First-principles data

At the ωB97M-V//r2SCAN+rVV10 level, the reaction APTES → C9H22NO3Si* + H* (by N-H scission; APTES = (3-aminopropyl)triethoxysilane) on amorphous Al2O3 with 7.2 OH/nm² (1.11 nm² cell) (remark: r2SCAN+rVV10 missed its lab check on barriers; crowded by its periodic images; one patch of a glass that a learned potential made; the slab has a lower form) shows an activation barrier (from the adsorbed state) of 1.61 eV and a transition-state energy (relative to the separated reactants) of -0.80 eV. At the HSE06 on r2SCAN geometries level, a Zn atom (bonded to 4 O at 1.93 to 2.01 Å) in low-density amorphous InGaZnO4 (5.53 g/cm³) (defect-free, quenched sample 4) (remark: such values missed their lab check; a learned potential made the glass) shows a quadrupole coupling C_Q of ⁶⁷Zn of -17.9 MHz. According to optB88-vdW//rev-vdW-DF2, the (001) surface of CuAl in C2/m (outer planes as cut: Cu/Cu/Al/AlCu at depths of 0.0/0.1/1.3/1.4 Å, axes: 12.1 × 4.1 × 6.9 Å) (remark: not checked against measurements) has a work function of 4.9 eV. According to LC-ωPBE-D3(BJ)/SMD//B3LYP-D4, Si-Si bond cleavage in Si(SiH3)2(OH)-SiH3 (a cluster model of silicon) by HF2⁻ in aqueous solution (1 further explicit water, etchant at 1 mol/L, associative path) (remark: this method missed its lab check; no saddle was found, so a constrained structure stands in for it; with so few waters the separated reactants lie too high, so the etchant seems too reactive) has a Gibbs energy of the second transition state relative to the separated reactants (Si-Si breaks, 25 °C) of 98.9 kJ/mol.